Relaxed structures from a DFT study of these cases:
- N on O's site with added H near the interface of amorphous Al2O3 on amorphous InGa3Zn2O8
- N on O's site near the interface of amorphous Al2O3 on amorphous InGa3Zn2O8

They can include metastable forms and reference structures, such as a clean host or a free molecule. Learned potentials proposed many of the starting structures, and made any amorphous part.

A periodic cell (Al52Ga30HIn10NO157Zn20, charge +2), relaxed in HSE06:
271
Lattice="11 0 0 0 11 0 0 0 25.3497" pbc="T T T"
Ga 8.401 3.814 0.162
O 7.851 9.374 0.242
O 0.284 9.898 0.268
In 2.577 3.897 0.364
Zn 7.34 0.277 0.638
Zn 3.615 0.727 0.679
Ga 5.608 5.181 0.943
O 5.907 7.123 0.916
Ga 9.581 9.102 0.918
Ga 3.272 7.274 1
O 8.938 5.378 1.147
O 3.739 5.47 1.081
O 5.793 3.154 1.188
In 10.927 6.161 1.181
O 1.443 7.713 1.193
O 9.117 2.74 1.496
Zn 0.07 2.871 1.609
O 0.422 0.966 1.721
O 2.957 2.345 1.704
O 3.297 10.216 1.822
Zn 1.459 9.772 1.873
O 9.021 10.491 2.186
O 6.352 0.431 2.305
O 9.887 7.782 2.309
O 0.706 4.521 2.38
Ga 6.087 2.187 2.679
Zn 8.329 6.432 2.699
O 3.926 7.817 2.66
O 6.016 5.392 2.807
Ga 5.655 7.241 3.026
Ga 10.321 0.403 3.089
Zn 8.872 3.679 3.085
O 7.3 7.966 3.235
Ga 2.807 2.063 3.487
Ga 3.901 9.976 3.507
In 7.353 9.983 3.48
O 0.409 9.866 3.619
O 4.646 2.595 3.9
O 7.348 2.679 3.945
Ga 10.724 8.11 3.931
Zn 4.723 4.66 3.963
O 0.989 6.789 3.982
Ga 1.203 4.886 4.111
O 2.921 0.433 4.245
O 8.927 5.217 4.168
O 10.008 1.834 4.251
Zn 2.887 7.156 4.257
O 5.48 9.809 4.426
O 1.707 2.988 4.611
O 3.047 5.209 4.774
O 5.12 7.117 4.926
O 3.038 8.934 5.007
O 8.582 10.753 5.012
Zn 1.655 10.313 5.122
Ga 8.274 1.59 5.15
Ga 5.307 2.481 5.646
O 10.012 8.092 5.618
Zn 10.772 2.871 5.758
O 5.76 4.288 5.764
In 7.791 4.746 5.79
O 0.437 4.724 5.855
Ga 4.739 8.762 5.868
O 6.593 1.27 6.101
Zn 4.814 5.967 6.429
H 7.924 7.262 6.421
O 8.748 2.925 6.46
Zn 10.686 6.406 6.497
In 2.391 3.966 6.561
In 9.283 9.738 6.732
O 3.893 2.402 6.823
O 0.708 10.253 6.777
N 7.681 6.483 7.032
O 4.607 10.295 7.041
O 7.281 9.306 7.299
Ga 6.346 10.854 7.288
O 0.913 2.548 7.47
O 8.995 6.014 7.534
O 1.296 6.932 7.458
O 4.699 7.697 7.491
Zn 1.427 0.712 7.742
O 3.726 5.081 7.813
Ga 0.966 8.666 7.788
O 8.964 0.413 8.084
Ga 4.357 1.804 8.487
In 7.963 2.307 8.455
O 10.24 8.904 8.508
O 6.084 1.14 8.687
Zn 2.919 6.819 8.732
In 6.41 7.824 8.695
Ga 3.979 9.787 8.745
O 6.935 4.169 8.753
O 2.436 8.88 8.836
O 3.075 0.546 8.864
Ga 5.184 4.664 9.072
Ga 0.279 2.827 9.228
Zn 8.711 5.227 9.336
O 9.544 3.336 9.495
O 0.26 0.927 9.684
O 5.556 9.598 9.68
Ga 9.578 0.014 9.815
O 4.383 3.123 9.755
O 1.58 3.952 9.873
O 4.953 6.279 9.9
Ga 9.591 7.935 9.938
O 7.894 7.184 9.955
O 10.254 6.282 10.247
Zn 1.888 0.157 10.44
O 8.192 1.095 10.543
Zn 6.315 0.22 10.587
O 2.341 6.841 10.792
Ga 2.982 3.316 10.937
O 9.731 9.522 10.991
In 0.776 5.419 11.254
O 2.906 9.833 11.284
O 2.398 1.715 11.58
In 9.145 2.62 11.735
Ga 4.281 6.444 11.694
Zn 7.704 6.341 11.818
O 3.558 4.664 12.041
Ga 2.184 8.328 11.971
O 5.305 0.991 12.063
O 10.943 3.589 12.066
O 8.14 4.483 12.107
O 5.953 7.005 12.348
Zn 3.703 0.078 12.586
O 10.278 1.041 12.811
Ga 1.058 1.446 12.891
O 8.412 7.889 12.938
Ga 9.797 9.114 12.866
O 0.569 8.303 12.959
O 3.476 7.551 13.051
O 0.7 5.641 13.327
Ga 6.173 1.845 13.416
Ga 6.648 8.282 13.535
O 1.987 10.977 13.544
O 8.022 2.102 13.596
O 5.995 3.659 13.663
Al 7.806 4.107 13.824
Zn 4.149 4.184 13.786
O 6.509 10.074 13.796
Al 0.144 4.063 13.863
O 1.357 2.776 14.035
Al 0.711 7.073 14.292
O 9.708 10.028 14.452
Ga 9.424 0.943 14.597
O 9.51 4.027 14.575
O 7.486 5.63 14.773
Al 3.747 7.527 14.882
O 4.205 5.729 15.034
O 5.505 1.376 15.124
O 5.781 7.632 15.112
O 3.427 9.328 15.138
Al 2.053 10.466 15.211
O 2.09 6.838 15.304
O 10.322 7.291 15.306
Al 6.461 10.86 15.346
O 3.306 3.453 15.508
Al 5.881 5.812 15.644
Al 8.766 6.504 15.735
Al 1.501 2.531 15.822
O 0.827 4.304 15.838
O 8.06 0.393 15.911
O 10.548 1.918 15.857
Al 2.533 5.149 15.858
Al 9.976 8.996 15.957
O 2.321 0.976 16.053
O 8.3 8.23 16.107
O 0.704 9.648 16.051
Al 4.806 2.721 16.176
Al 9.844 3.574 16.376
O 5.854 4.142 16.478
O 5.778 9.81 16.558
Al 6.64 8.227 16.755
Al 4.118 9.36 16.788
O 9.039 5.191 16.921
O 8.154 2.883 16.959
O 4.091 7.641 17.017
O 6.75 6.384 17.178
Al 7.376 4.43 17.364
Al 8.047 1.225 17.483
O 2.636 5.304 17.601
O 2.938 10.211 17.645
O 4.384 1.96 17.668
O 1.621 2.586 17.766
Al 1.19 9.625 17.788
Al 2.757 1.041 17.919
O 10.274 9.125 18.116
O 10.405 3.482 18.19
Al 2.927 6.97 18.155
O 6.624 0.634 18.34
O 1.479 7.963 18.253
Al 1.287 4.341 18.366
O 9.454 0.828 18.479
Al 0.011 1.819 18.544
O 6.935 8.538 18.482
O 0.986 0.227 18.585
O 0.218 5.731 18.622
Al 7.345 6.838 18.941
Al 9.558 5.061 18.96
Al 10.84 7.44 18.975
O 7.595 4.787 19.086
O 9.089 6.864 19.087
Al 5.219 1.568 19.211
Al 9.553 10.264 19.346
Al 6.473 10.075 19.384
O 4.818 9.361 19.648
O 3.485 0.945 19.67
O 3.565 6.796 19.77
O 6.035 2.921 20.142
O 2.021 4.241 20.065
O 6.066 6.452 20.113
O 0.583 1.907 20.249
O 8.057 10.087 20.227
Al 1.098 0.156 20.475
Al 6.244 4.708 20.529
O 5.797 0.466 20.623
Al 5.002 7.842 20.636
O 2.219 9.744 20.611
O 9.876 4.689 20.682
O 0.275 7.5 20.692
Al 3.893 10.49 20.675
Al 3.049 5.505 20.83
O 10.546 10.336 20.765
Al 1.441 3.027 21.233
O 4.478 4.634 21.441
Al 6.66 1.814 21.47
Al 0.149 5.815 21.531
Al 1.827 8.142 21.535
O 6.323 8.606 21.641
O 1.898 6.254 21.921
O 3.697 8.147 21.908
Al 7.708 9.563 21.886
O 8.335 2.325 21.956
O 7.277 4.872 22.038
Al 8.954 4.186 22.127
O 2.805 2.42 22.24
O 1.113 0.4 22.276
O 0.569 3.997 22.374
O 4.03 10.904 22.5
Al 4.24 3.363 22.647
Al 10.726 10.173 22.572
O 9.202 9.05 22.699
O 5.718 2.42 22.846
O 9.907 6.011 22.785
O 7.21 0.071 22.866
Al 2.592 0.8 23.035
O 0.908 8.827 23.036
Al 8.543 1.34 23.443
Al 6.676 5.752 23.459
Al 9.351 7.467 23.514
Al 4.291 7.906 23.517
Al 5.489 10.757 23.528
O 5.122 6.411 23.636
O 10.05 0.47 23.857
O 9.369 3.722 23.895
Al 0.126 3.963 24.031
O 7.692 7.099 24.015
O 5.459 9.113 24.211
O 4.132 3.433 24.411
O 2.196 0.533 24.697
Al 5.799 2.578 24.748
O 2.943 8.017 24.664
O 7.604 1.917 24.844
O 6.729 4.527 24.806
Al 1.103 8.402 24.773
O 5.264 0.81 24.948
O 0.631 2.586 25.027
O 0.993 5.135 25.016
O 10.327 7.708 24.982
Al 6.692 8.144 25.067
Al 0.468 0.745 25.178

A periodic cell (Al52Ga30HIn10NO157Zn20, charge +1, net moment 1 μB), relaxed in HSE06:
271
Lattice="11 0 0 0 11 0 0 0 25.3497" pbc="T T T"
Ga 8.39 3.884 0.194
O 7.875 9.348 0.233
O 0.281 9.886 0.27
In 2.56 3.901 0.389
Zn 7.532 0.289 0.69
Zn 3.597 0.686 0.669
O 5.712 7.189 0.817
Ga 5.578 5.231 0.944
Ga 9.594 9.066 0.922
Ga 3.393 7.319 1.002
O 8.95 5.44 1.142
O 3.717 5.47 1.115
O 5.803 3.17 1.199
In 10.964 6.167 1.206
O 1.497 7.704 1.18
O 9.057 2.792 1.534
Zn 0.007 2.868 1.628
O 0.387 0.971 1.716
O 2.977 2.315 1.678
O 3.29 10.142 1.768
Zn 1.45 9.704 1.875
O 8.996 10.514 2.148
O 6.308 0.343 2.21
O 0.754 4.491 2.347
O 9.89 7.773 2.329
Ga 6.067 2.091 2.619
O 6.009 5.479 2.798
Zn 8.325 6.394 2.754
O 3.922 7.821 2.75
Ga 10.314 0.376 3.096
Zn 8.776 3.621 3.192
Ga 5.622 7.275 3.224
O 7.282 7.963 3.219
Ga 2.827 2.02 3.457
Ga 3.859 9.898 3.474
In 7.309 9.986 3.478
O 0.39 9.836 3.59
O 4.667 2.528 3.869
O 7.327 2.466 3.913
Zn 4.786 4.562 3.906
O 1.004 6.746 3.937
Ga 10.738 8.072 3.957
Ga 1.27 4.843 4.077
O 2.88 0.374 4.17
O 8.838 5.18 4.226
O 10.039 1.816 4.252
Zn 2.867 7.129 4.352
O 5.431 9.773 4.41
O 1.748 2.951 4.579
O 3.124 5.17 4.707
O 2.96 8.938 5.041
O 8.623 10.68 4.967
O 5.058 7.21 5.102
Zn 1.593 10.341 5.115
Ga 8.332 1.522 5.176
Ga 5.465 2.453 5.578
O 5.947 4.236 5.627
O 10.075 8.046 5.648
Zn 10.801 2.881 5.797
O 0.574 4.714 5.841
Ga 4.616 8.859 5.958
O 6.672 1.208 6.134
In 7.954 4.844 6.074
Zn 5.038 5.849 6.411
O 8.829 2.835 6.464
In 2.492 3.91 6.503
Zn 10.794 6.363 6.579
H 7.287 7.311 6.603
In 9.216 9.654 6.724
O 0.615 10.296 6.736
O 4.037 2.451 6.763
O 4.59 10.427 7.022
N 6.832 6.548 7.104
O 7.211 9.261 7.314
O 9.239 5.674 7.431
Ga 6.358 10.848 7.366
O 0.981 2.527 7.465
O 1.401 7.046 7.485
O 3.846 5.099 7.745
Zn 1.456 0.658 7.775
O 4.315 8.023 7.784
Ga 0.902 8.738 7.805
O 8.919 0.341 8.104
Ga 4.416 1.836 8.442
In 8.02 2.279 8.444
O 10.16 8.841 8.474
O 6.13 1.172 8.711
O 6.991 4.137 8.683
Zn 2.957 6.756 8.676
Ga 3.898 9.755 8.689
In 6.249 7.848 8.848
O 3.121 0.661 8.861
Ga 5.268 4.656 9.045
O 2.097 9.396 8.983
Ga 0.322 2.803 9.213
Zn 8.814 5.243 9.233
O 9.585 3.301 9.518
O 0.256 0.922 9.7
O 4.428 3.152 9.732
O 5.5 9.679 9.688
Ga 9.579 0.018 9.827
O 1.612 3.957 9.858
O 5.004 6.245 9.915
O 7.888 7.162 9.934
Ga 9.567 7.932 9.948
O 10.274 6.302 10.285
Zn 1.913 0.016 10.356
Zn 6.295 0.269 10.595
O 8.199 1.091 10.569
O 2.403 6.873 10.732
Ga 3.014 3.278 10.902
O 9.744 9.517 10.99
In 0.824 5.421 11.233
O 3.003 9.818 11.36
O 2.401 1.682 11.538
In 9.16 2.639 11.708
Ga 4.283 6.42 11.69
Zn 7.713 6.327 11.78
O 3.551 4.644 12.026
Ga 2.222 8.33 11.976
O 5.309 1.048 12.081
O 10.966 3.598 12.058
O 8.141 4.479 12.115
O 5.957 7.017 12.322
Zn 3.69 0.148 12.577
O 10.276 1.065 12.808
Ga 1.061 1.461 12.844
O 8.422 7.877 12.928
Ga 9.811 9.099 12.852
O 0.593 8.298 12.95
O 3.459 7.483 13.067
O 0.749 5.638 13.314
Ga 6.188 1.873 13.431
O 1.97 -0.001 13.544
Ga 6.658 8.277 13.52
O 8.033 2.126 13.613
O 5.997 3.682 13.689
Al 0.164 4.065 13.841
Al 7.824 4.108 13.826
Zn 4.137 4.183 13.777
O 6.527 10.068 13.79
O 1.368 2.772 14.024
Al 0.737 7.068 14.28
O 9.718 10.027 14.431
Ga 9.436 0.952 14.581
O 9.536 4.05 14.572
O 7.497 5.628 14.777
Al 3.749 7.514 14.89
O 4.208 5.719 15.046
O 5.521 1.377 15.133
O 5.788 7.624 15.102
O 3.417 9.32 15.133
Al 2.049 10.47 15.197
O 2.091 6.832 15.326
O 10.334 7.292 15.281
Al 6.474 10.857 15.336
O 3.313 3.446 15.508
Al 5.89 5.803 15.639
Al 8.783 6.502 15.722
Al 1.507 2.523 15.81
O 0.838 4.298 15.842
O 8.076 0.388 15.904
O 10.559 1.921 15.853
Al 2.539 5.14 15.865
Al 9.983 8.998 15.928
O 2.328 0.971 16.055
O 8.313 8.226 16.102
O 0.702 9.653 16.051
Al 4.816 2.72 16.177
Al 9.865 3.583 16.367
O 5.862 4.14 16.487
O 5.782 9.806 16.542
Al 6.648 8.224 16.745
Al 4.119 9.363 16.779
O 8.169 2.885 16.948
O 9.051 5.196 16.918
O 4.096 7.643 17.014
O 6.754 6.385 17.174
Al 7.389 4.431 17.36
Al 8.055 1.226 17.473
O 2.643 5.298 17.608
O 2.942 10.209 17.647
O 4.39 1.961 17.669
O 1.627 2.585 17.765
Al 1.192 9.627 17.788
Al 2.763 1.042 17.918
Al 2.929 6.969 18.149
O 10.285 9.128 18.129
O 10.415 3.488 18.188
O 1.484 7.964 18.247
O 6.631 0.633 18.331
Al 1.283 4.341 18.364
O 9.46 0.833 18.475
Al 0.018 1.823 18.538
O 6.937 8.541 18.474
O 0.988 0.23 18.584
O 0.219 5.739 18.612
Al 7.346 6.839 18.935
Al 9.56 5.069 18.956
Al 10.841 7.447 18.971
O 7.605 4.788 19.081
O 9.09 6.87 19.085
Al 5.228 1.567 19.21
Al 9.558 10.27 19.346
Al 6.476 10.073 19.386
O 4.816 9.365 19.636
O 3.489 0.946 19.668
O 3.561 6.798 19.767
O 6.05 2.92 20.137
O 2.002 4.247 20.071
O 6.061 6.446 20.097
O 0.58 1.913 20.247
O 8.062 10.094 20.222
Al 1.091 0.162 20.475
Al 6.243 4.706 20.527
O 5.806 0.47 20.618
Al 5.003 7.842 20.622
O 2.207 9.748 20.599
O 9.879 4.699 20.678
O 0.276 7.504 20.689
Al 3.883 10.484 20.669
Al 3.045 5.505 20.825
O 10.542 10.342 20.771
Al 1.424 3.033 21.243
O 4.471 4.62 21.416
Al 6.665 1.819 21.476
Al 0.142 5.825 21.532
Al 1.825 8.15 21.53
O 6.339 8.604 21.6
O 1.896 6.257 21.921
O 3.694 8.176 21.885
Al 7.709 9.573 21.882
O 8.341 2.342 21.964
O 7.277 4.879 22.035
Al 8.962 4.209 22.137
O 1.108 0.409 22.271
O 2.794 2.439 22.253
O 0.536 3.994 22.383
O 4.02 10.92 22.481
Al 10.726 10.178 22.581
Al 4.236 3.381 22.657
O 9.197 9.054 22.706
O 7.205 0.092 22.847
O 5.72 2.442 22.845
O 9.883 6.024 22.771
Al 2.586 0.811 23.036
O 0.914 8.831 23.036
Al 8.537 1.355 23.45
Al 6.667 5.764 23.449
O 5.105 6.409 23.529
Al 9.34 7.472 23.531
Al 4.299 7.92 23.49
Al 5.48 10.797 23.52
O 10.04 0.472 23.863
O 9.348 3.747 23.919
Al 0.112 3.957 24.048
O 7.675 7.108 24.027
O 5.473 9.14 24.159
O 4.13 3.474 24.417
O 2.172 0.528 24.688
O 2.971 8.029 24.652
Al 5.781 2.58 24.764
O 6.717 4.57 24.826
Al 1.131 8.392 24.774
O 5.193 0.85 24.908
O 7.594 1.901 24.857
O 0.603 2.582 25.042
O 0.987 5.136 25.008
O 10.347 7.694 24.982
Al 6.668 8.174 25.06
Al 0.458 0.74 25.195

A periodic cell (Al52Ga30HIn10NO157Zn20), relaxed in HSE06:
271
Lattice="11 0 0 0 11 0 0 0 25.3497" pbc="T T T"
Ga 8.37 3.859 0.151
O 7.849 9.344 0.211
O 0.275 9.857 0.251
In 2.554 3.882 0.378
Zn 7.521 0.299 0.694
Zn 3.587 0.664 0.683
O 5.628 7.162 0.693
Ga 9.572 9.057 0.895
Ga 5.563 5.232 0.961
Ga 3.436 7.3 0.993
O 3.7 5.438 1.12
O 8.919 5.416 1.092
O 5.794 3.188 1.195
In 10.944 6.155 1.21
O 1.5 7.671 1.168
O 9.07 2.75 1.46
Zn 0.021 2.836 1.582
O 0.375 0.944 1.689
O 2.958 2.301 1.685
O 3.272 10.111 1.767
Zn 1.436 9.638 1.869
O 8.965 10.507 2.116
O 6.294 0.375 2.221
O 0.685 4.466 2.339
O 9.844 7.763 2.294
Ga 6.055 2.125 2.631
Zn 8.242 6.385 2.662
O 5.985 5.53 2.815
O 3.912 7.787 2.76
Ga 10.297 0.347 3.062
Zn 8.838 3.584 3.113
O 7.239 7.959 3.158
Ga 5.581 7.307 3.407
Ga 2.812 2.02 3.473
Ga 3.817 9.863 3.484
In 7.263 9.976 3.46
O 0.35 9.805 3.562
O 7.351 2.518 3.884
O 4.65 2.565 3.868
Zn 4.734 4.613 3.912
O 0.915 6.739 3.915
Ga 10.649 8.059 3.95
Ga 1.183 4.831 4.067
O 8.868 5.177 4.103
O 2.857 0.36 4.163
O 10.006 1.786 4.211
Zn 2.787 7.108 4.326
O 5.396 9.656 4.384
O 1.692 2.922 4.583
O 3.028 5.162 4.598
O 8.582 10.652 4.935
O 2.904 8.912 5.022
Ga 8.295 1.487 5.138
Zn 1.546 10.331 5.101
O 5.004 7.163 5.199
Ga 5.437 2.491 5.581
O 5.978 4.272 5.617
O 9.943 8.012 5.62
Zn 10.825 2.765 5.771
O 0.433 4.68 5.804
In 8.009 4.715 5.889
O 6.605 1.168 6.019
Ga 4.525 8.814 6.022
O 8.804 2.772 6.449
In 2.394 3.928 6.499
Zn 4.95 5.814 6.56
Zn 10.674 6.342 6.573
In 9.07 9.593 6.711
O 0.493 10.304 6.663
O 4.036 2.524 6.756
O 4.485 10.468 6.957
O 7.057 9.248 7.275
Ga 6.248 10.872 7.312
O 0.991 2.447 7.436
O 9.035 5.663 7.36
O 1.193 7.091 7.529
O 3.483 5.19 7.653
Zn 1.487 0.562 7.792
H 7.28 6.034 7.751
Ga 0.785 8.795 7.796
N 6.281 6.122 7.905
O 4.106 8.13 7.854
O 8.906 0.301 8.088
Ga 4.447 2.025 8.467
In 8.08 2.213 8.491
O 10.052 8.91 8.518
O 6.129 1.23 8.638
Zn 2.815 6.715 8.69
Ga 3.815 9.88 8.667
O 1.961 9.698 8.837
O 3.183 0.82 8.928
In 6.092 7.944 8.925
Ga 0.431 2.742 9.206
Ga 5.625 4.895 9.21
Zn 8.897 5.055 9.201
O 7.235 3.953 9.286
O 9.714 3.214 9.495
O 0.272 0.906 9.733
O 4.519 3.393 9.685
O 5.409 9.8 9.668
O 1.627 3.988 9.849
Ga 9.627 10.944 9.788
Ga 9.463 7.969 9.981
O 4.784 6.319 10.11
O 7.73 7.514 10.143
O 10.03 6.254 10.292
Zn 1.942 0.133 10.408
Zn 6.305 0.312 10.547
O 8.236 1.024 10.562
O 1.997 6.997 10.617
Ga 3.093 3.411 10.859
O 9.85 9.518 11.039
In 0.703 5.449 11.163
O 2.957 9.822 11.333
O 2.463 1.813 11.563
In 9.143 2.61 11.667
Zn 7.852 6.341 11.778
Ga 4.449 6.378 11.895
Ga 2.18 8.306 11.92
O 10.969 3.58 11.989
O 5.342 1.042 12.079
O 3.533 4.689 12.116
O 8.242 4.485 12.184
Zn 3.715 0.142 12.536
O 6.098 6.893 12.518
O 10.328 1.133 12.861
Ga 1.114 1.576 12.859
Ga 9.876 9.13 12.89
O 3.477 7.505 13.021
O 8.534 7.861 13.021
O 0.644 8.356 13.048
O 0.597 5.678 13.288
Ga 6.209 1.867 13.434
O 2.016 0.099 13.54
O 8.05 2.123 13.626
Ga 6.778 8.255 13.599
O 6.015 3.678 13.69
Al 0.063 4.078 13.706
Zn 4.137 4.125 13.818
O 6.579 10.048 13.815
Al 7.843 4.1 13.858
O 1.307 2.894 14.093
Al 0.715 7.07 14.306
O 9.739 10.053 14.473
Ga 9.467 0.967 14.606
O 9.564 4.036 14.624
O 7.527 5.608 14.829
Al 3.754 7.513 14.872
O 4.236 5.721 15.04
O 5.539 1.372 15.138
O 5.803 7.628 15.138
O 3.411 9.32 15.113
Al 2.052 10.491 15.171
O 2.109 6.785 15.285
Al 6.504 10.856 15.348
O 10.361 7.296 15.373
O 3.33 3.439 15.531
Al 5.907 5.805 15.649
Al 8.799 6.509 15.767
O 8.093 0.398 15.926
O 10.578 1.919 15.908
Al 1.48 2.529 15.866
Al 2.587 5.135 15.905
Al 9.994 9.012 15.978
O 2.329 0.98 16.057
O 0.897 4.293 16.142
O 8.306 8.235 16.109
O 0.728 9.664 16.05
Al 4.834 2.707 16.193
Al 9.888 3.58 16.414
O 5.867 4.136 16.498
O 5.787 9.815 16.549
Al 6.642 8.225 16.764
Al 4.122 9.376 16.755
O 8.171 2.885 16.965
O 9.06 5.191 16.955
O 4.094 7.662 17.009
O 6.76 6.381 17.196
Al 7.392 4.43 17.372
Al 8.061 1.227 17.494
O 2.723 5.322 17.642
O 2.958 10.215 17.646
O 4.401 1.947 17.678
O 1.638 2.537 17.822
Al 1.214 9.631 17.781
Al 2.772 1.037 17.932
O 10.274 9.122 18.095
O 10.402 3.468 18.229
Al 1.264 4.355 18.236
Al 2.951 6.993 18.167
O 1.49 7.97 18.249
O 6.637 0.622 18.343
O 9.463 0.826 18.492
O 6.938 8.536 18.488
O 0.98 0.203 18.605
Al 0.025 1.813 18.565
O 0.213 5.746 18.578
Al 9.568 5.066 18.958
Al 7.347 6.834 18.952
Al 10.846 7.439 18.961
O 7.602 4.785 19.094
O 9.09 6.871 19.101
Al 5.234 1.546 19.218
Al 9.563 10.257 19.341
Al 6.476 10.062 19.405
O 4.814 9.356 19.64
O 3.5 0.929 19.677
O 3.562 6.819 19.79
O 1.968 4.26 20.029
O 6.057 2.905 20.129
O 6.054 6.438 20.103
O 8.071 10.091 20.224
O 0.565 1.883 20.279
Al 1.08 0.14 20.489
Al 6.235 4.693 20.517
O 5.818 0.456 20.627
Al 5.003 7.836 20.636
O 2.197 9.735 20.592
O 9.884 4.692 20.675
O 0.285 7.484 20.678
Al 3.872 10.459 20.677
Al 3.032 5.486 20.792
O 10.538 10.305 20.774
Al 1.422 3.048 21.206
O 4.454 4.583 21.372
Al 6.667 1.811 21.471
Al 0.155 5.808 21.529
Al 1.829 8.136 21.524
O 6.35 8.605 21.583
O 1.913 6.25 21.916
O 3.689 8.219 21.884
Al 7.712 9.573 21.883
O 8.34 2.329 21.952
O 7.273 4.862 22.024
Al 8.956 4.2 22.121
O 2.774 2.427 22.232
O 1.101 0.367 22.288
O 0.555 4.003 22.371
O 4.015 10.931 22.477
Al 4.221 3.363 22.632
Al 10.721 10.145 22.585
O 9.191 9.036 22.71
O 5.707 2.429 22.833
O 9.882 6.008 22.764
O 7.206 0.086 22.852
Al 2.575 0.807 23.033
O 0.906 8.795 23.031
Al 8.536 1.351 23.444
Al 6.647 5.752 23.428
O 5.086 6.396 23.404
Al 9.33 7.449 23.524
Al 4.288 7.909 23.48
Al 5.472 10.806 23.516
O 10.028 0.454 23.862
O 9.351 3.717 23.889
Al 0.114 3.942 24.031
O 7.658 7.094 24.011
O 5.459 9.141 24.132
O 4.11 3.459 24.393
O 2.967 8.001 24.645
O 2.178 0.508 24.687
O 7.574 1.906 24.838
Al 5.764 2.587 24.753
O 6.689 4.557 24.801
Al 1.129 8.354 24.768
O 5.185 0.85 24.914
O 0.617 2.557 25.005
O 0.969 5.115 25.011
O 10.334 7.672 24.973
Al 6.649 8.173 25.029
Al 0.458 0.71 25.178
